[r2SCAN] La2Ti2O7 pyrochlore: net spin moment = 0.00 μB per atom
[Boltzmann equation in r2SCAN+U, with Nd's mass set to 45] monoclinic Nd2CoPtO6 [P21/c], temperature: 300, grain: 50, mass of: Nd, mass: 45.0 (remark: without scattering by spins): directionally averaged κ_L at 300 K from the r2SCAN+U phonon BTE with one element's mass altered = 6.31 W/m-K, largest principal value of the r2SCAN+U BTE lattice thermal conductivity tensor at 300 K after mass substitution on one element = 6.96 W/m-K, κ_lat along the lowest-conductivity axis (T = 300 K, BTE, r²SCAN+U, mass of one atomic species changed) = 5.90 W/m-K, lattice thermal conductivity anisotropy ratio κ_max/κ_min at 300 K (BTE, r2SCAN+U, one element's mass changed) = 1.18, average κ_L without isotope scattering at 300 K (r2SCAN+U BTE, one element's mass changed) = 6.33 W/m-K, a-axis phonon thermal conductivity κ_ph at T = 300 K (Boltzmann transport, r2SCAN with Hubbard U, one element's mass artificially changed) = 6.17 W/m-K
[r2SCAN] ScAlO3 perovskite [Pnma]: ε_inf = 4.11, min. optical phonon freq. (Γ point) = 151 1/cm, highest phonon frequency at Γ with the non-analytical term correction = 811 1/cm, mean polar phonon frequency = 283 1/cm, smallest principal static dielectric constant = 15.9
[r2SCAN] olivine-type Mg2SnSe4, (100) face: ionisation energy = 6.49 eV
[r2SCAN] Ba3BiO [P63/mmc] (remark: the magnetic order is undecided): net spin moment = 0.15 μB per atom
[r2SCAN+DMFT at 600 K with a fixed double counting] CrMnB2 [Amm2]: relative resistivity variation (assumed scattering rate 1/τ → 0.1/τ) = 35 %, κ_e(600 K) from paramagnetic DMFT = 22.3 W/m-K
[r2SCAN+rVV10] Sc2GeTe4 [C2/m], temperature: 300: phonon thermal conductivity κ_ph in the direction where it is highest, from the Boltzmann equation with r2SCAN at 300 K = 1.92 W/m-K, mean κ_lat at 300 K with no phonon–isotope scattering (r2SCAN phonon BTE) = 1.45 W/m-K, r2SCAN BTE 4ph share of heat-carrying phonon scattering at T = 300 K = 15.3 %, cutoff MFP giving half of the total lattice thermal conductivity at 300 K by the BTE with the r2SCAN meta-GGA = 16.9 nm, phononic thermal conductivity κ_ph parallel to the crystallographic a axis at 300 K from the BTE at the r2SCAN level = 1.07 W/m-K, lattice contribution to the thermal conductivity along b at 300 K (Boltzmann transport, r2SCAN meta-GGA) = 1.92 W/m-K
[r2SCAN+U] monoclinic CoO2 [C2/m] (remark: without scattering by spins): κ_L along a at 300 K (BTE, r2SCAN+U) = 26.85 W/m-K, κ_lat,b (300 K, BTE, r²SCAN+U) = 117.12 W/m-K, κ_ph ∥ c (300 K, BTE, r2SCAN with Hubbard U) = 27.28 W/m-K, r2SCAN+U Boltzmann-transport lattice thermal conductivity κ_l along the highest-κ direction at 300 K = 117.12 W/m-K, average κ_L at 300 K without isotope scattering (r2SCAN+U, phonon BTE) = 58.53 W/m-K